Simulation summary

RPBE//r2SCAN+rVV10 run on chlorinated monoclinic HfO2(-111) surface at a Cl coverage of 9.2 nm⁻², reaction Hf(acac)* + Cl* + Hacac(g) → Hf(acac)2* + HCl(g) at a top Hf atom (originally bonded to 4 O and 3 Cl), 1.31 nm² surface cell (remark: not checked against measurements; includes the strain of a crowded layer; may include a rearrangement of the surface) finished: reaction energy of ligand uptake = 1.30 eV
r²SCAN run on beta′-CuZn, r2SCAN-relaxed structure finished: specific Sharvin conductance, (001) plane = 1.05 ×10¹⁵ S/m², specific Sharvin conductance, (110) plane = 1.03 ×10¹⁵ S/m², specific Sharvin conductance, (111) plane = 1.09 ×10¹⁵ S/m²
r2SCAN ΔSCF run on amorphous InGaZnO4 (cooled at 3 K/ps), In atom (neighbours O at 2.05, 2.10, 2.14, 2.25 and 2.29 Å; H at 1.97 Å; nearest metal Ga at 2.96 Å; 1.97 Å from the defect) at an O vacancy holding two H (charge 0; as two H on metals; the missing O was bonded to 3 In and 1 Zn; nearest metals Zn at 1.9 Å, In at 2.2 Å, In at 2.2 Å, In at 2.3 Å and Ga at 3.1 Å) (remark: not checked against measurements; a learned potential made the glass) finished: In 3d chemical shift in binding energy, referenced to the average of all In sites in the defect-free film = -0.33 eV
DD-RSH-CAM run on zinc-blende Ge0.5Si0.5, Re atom occupying a Si lattice site (remark: spin-orbit coupling matters here, and is left out; less sure for a partly filled d or f shell) finished: (0/-) level relative to the valence band maximum = 0.38 eV, (0/-) level's depth below the conduction band minimum = 0.63 eV
CCSD(T) with measured sublimation enthalpies and rev-vdW-DF2's formation energy of the solid run on reaction Ta((CH3)3CN)(N(CH3)2)3(g) + 6 Al(C2H5)3(g) → Al3Ta(s) + 3 Al(N(CH3)2)(C2H5)2(g) + (CH3)3CNH2(g) + 12 C2H4(g) + 5 H2(g) finished: heat of reaction at 298 K (ΔH) = 7.38 eV
HSE06 (partly with r2SCAN force constants) + T-matrix and Boltzmann transport run on cubic BAs in F-43m, Ga on B's site, neutral, 1e20 defects/cm³ (remark: the same calculation in r2SCAN missed its lab check) finished: phonon thermal conductivity at 200 K = 244 W/m-K, phonon thermal conductivity at 400 K = 154 W/m-K, phonon thermal conductivity at 600 K = 121 W/m-K
r2SCAN+rVV10 run on Si27C18O45H54 supercell representing low-k OSG (SiCOH) with 2 terminal methyls per 3 Si, one He atom, bottleneck of one cell, d(center–nearest atom) = 2.15 Å in the unperturbed host, guest–host d_min = 2.47 Å for He···H (remark: not checked against measurements; the glass is a bond-switching model; the gas only turns or shifts at the saddle; a lower path may be missing) finished: activation energy for permeation, from the gas phase to the top of the easiest path through the glass = 0.06 eV, E_TS − E_min for diffusion (TS: highest point of the easiest path through the glass, min: lowest-energy site) = 0.10 eV, ZPVE contribution to the permeation energy barrier = 0.01 eV
ωB97M-V//ωB97X-D3(BJ) run on gas-phase dissociation ZrCl(OEt) → ZrCl + OEt (remark: not checked against measurements; a ground state's spin is unsure; a structure keeps a stray imaginary mode) finished: bond dissociation energy (BDE) at 0 K = 5.16 eV
PBEsol on r2SCAN geometries run on SiC in F-43m, #216, Ge substituting for Si at the (111) coherent twin boundary, rotation twin, q = 0 (remark: not checked against measurements) finished: E_seg at the site nearest the fault plane, negative for binding = -0.018 eV
LAK on r2SCAN geometries run on amorphous In-Ga-Zn oxide (In:Ga:Zn = 3:2:1), O atom (bonded to 2 In, 1 Ga and 1 Zn; 3.89 Å from the defect) at an O vacancy holding one H (charge +1; as H on metal; the missing O was bonded to 3 In and 1 Ga; nearest metals In at 1.9 Å, In at 2.2 Å, In at 2.6 Å, Ga at 2.7 Å and In at 3.8 Å) (remark: such values missed their lab check; a learned potential made the glass) finished: oxygen-17 quadrupolar coupling C_Q = -2.60 MHz
HSE06 on r2SCAN geometries run on amorphous phase of In-Ga-Zn-O with 2:2:1 cation stoichiometry, O atom (bonded to 1 In, 2 Ga and 1 Zn; 2.87 Å from the defect) at interstitial H (charge -1; as a hydroxyl; nearest metals Zn at 2.3 Å, Zn at 2.4 Å, Ga at 2.7 Å, Zn at 2.7 Å and Ga at 2.7 Å) (remark: such values missed their lab check; a learned potential made the glass; the structure isn't a minimum in HSE06; metals trap two of the electrons, and in HSE06 such forms are almost never as stable as charge +1) finished: oxygen-17 quadrupolar coupling C_Q = 4.54 MHz
r2SCAN+rVV10 run on cubic GaN (100) slab model (rock salt, Fm-3m, 12 cation layers, no substrate), without adsorbed species (remark: the same calculation in HSE06 missed its lab check; the k-mesh can miss a band edge) finished: E_vac − E_VBM(bulk) averaged over both surfaces = 4.88 eV